According to DFT (PBE), HfMoN2 (P-3m1) (+2% biaxial strain in the (11-20) plane) has a strain along the (11-20) plane normal of -1.294 %. At the DFT (PBE) level, Ga2AlP3 (P3m1) (+1% biaxial strain in the (11-20) plane) shows a strain along the (11-20) plane normal of -0.510 %.